| Crystal | Space group | Case | Theory | Remark | Work function [eV] |
|---|---|---|---|---|---|
| Sc2RuIr | No. 225 | (1 1 0) slab, 9.0 Å film | r2SCAN+SOC | - | 4.14 |
| FePt2Ni6 | No. 12 | (1 0 0) slab, 7.7 Å film | optPBE-vdW | - | 4.93 |
| TiMnRhCo | No. 216 | (1 1 0) slab, 6.3 Å film | r2SCAN | doubtful | 4.48 |
| Ag3Te2 | No. 113 | (0 0 1) slab, 5.1 Å film | r2SCAN | - | 5.25 |
| Au8Sn | No. 139 | (1 0 0) slab, 8.8 Å film | LDA | - | 5.06 |
| Ti3Nb2 | I4/mmm | (001) surface, 21.8 Å film | HSE06 | - | 3.35 |
| Hf3Au2CuAl3 | No. 189 | (10-10) slab, 5.8 Å film | r2SCAN | - | 3.95 |
| CuSe2 | No. 194 | (10-10) slab, 9.8 Å film | LDA | - | 5.31 |
| VCo3Ni4 | No. 139 | (1 0 0) slab, 6.9 Å film | PBEsol | doubtful | 4.79 |
| ScIrAl2 | - | (001) film, about 14 Å thick (on the ordered crystal's own axes) | r2SCAN | - | 4.08 |
| TaAs2 | No. 139 | (0 0 1) slab, 8.5 Å film | MS1 | - | 4.84 |
| Co2PtTe6 | No. 162 | (10-10) slab, 11.6 Å film | HISS | - | 5.13 |
| TiW3 | No. 225 | (1 1 0) slab, 8.9 Å film | mBEEF | - | 4.77 |
| Ti3MoCo2Si3 | No. 38 | (0 1 0) slab, 10.7 Å film | r2SCAN+rVV10 | - | 4.17 |
| TiHf2NbC4 | No. 160 | (11-20) slab, 8.0 Å film | HSE06 | - | 3.65 |
| Cs2TaI6 | No. 225 | (1 1 1) slab, 6.6 Å film | r2SCAN | - | 3.80 |
| TiRuIrAl | F-43m | (110) surface, 6.4 Å film | r2SCAN+SOC | - | 4.65 |
| Pd2Au2Bi | - | (100) slab, about 14 Å thick (on the ordered crystal's own axes), with Ag for the outermost Au | optPBE-vdW | - | 4.65 |
| Ba4InO | - | (001) film, about 9 Å thick (on the ordered crystal's own axes), with Pb for the outermost Ba | HSEsol | - | 2.37 |
| SrPtSb | No. 187 | (11-20) slab, 11.3 Å film | HSE06 | - | 3.89 |
| Ag4Al7 | No. 12 | (0 0 1) slab, 6.6 Å film | PBEsol | - | 4.13 |
| ReOF2 | C2/m | sheet, 1 layer | v2-sregTM | doubtful | 7.11 |
| CaIrP | P213 | (001) surface, 12.3 Å film | vdW-DF3-opt2 | - | 4.09 |
| La5PSe4 | No. 139 | (0 0 1) slab, 15.0 Å film | PBEsol | - | 2.41 |